Calculated properties

Ru(C2H5)Cp(CO)2 adsorbed on Ru(0001) precovered with 7.5 NH per nm², 1.59 nm² cell / rev-vdW-DF2 / shortest bond from adsorbate Ru to surface Ru 2.77 Å / shortest C-Ru distance (adsorbate C, surface Ru) 1.95 Å / shortest O-Ru distance (adsorbate O, surface Ru) 2.22 Å / largest Ru-C bond length inside the adsorbate 2.34 Å / longest carbon-carbon bond length in the adsorbate 1.52 Å / largest C-O bond length inside the adsorbate 1.25 Å